At the B3LYP-D4/C-PCM with 12 explicit outer waters level, aqueous-phase [AgI(H2O)] (singlet state, linear geometry) shows an average Ag–I bond length of 2.662 Å, a mean Ag–O(H2O) bond length of 2.201 Å, a total number of HBs donated to the outer solvating waters of 2 and a number of solute–outer water hydrogen bonds with the solute as acceptor of 2.